1. V_O near the a-Al₂O₃/β-Ga₂O₃(2̄01) interface, 3.3 Å into the β-Ga₂O₃ layer from interface 1, site with 3 gallium neighbours: TASK (remark: one site in one model; shallow levels aren't counted) most stable charge state q with Fermi level at the valence-band maximum of β-Ga₂O₃ 2 e, ground-state charge q at the n-type limit (E_F = CBM) of β-Ga₂O₃ 0.00 e
2. O vacancy with added N near the interface of amorphous SiO₂ on β-Ga₂O₃(2̄01), 1.0 Å into β-Ga₂O₃ from interface 1: r²SCAN (remark: one site in one model; shallow levels aren't counted; the passivant doesn't stay bonded at the defect; includes a wider rearrangement of the stack; a more oxidized form may be more stable) most stable charge state q with Fermi level at the valence-band maximum of β-Ga₂O₃ 5 e, ground-state charge q at the n-type limit (E_F = CBM) of β-Ga₂O₃ -1 e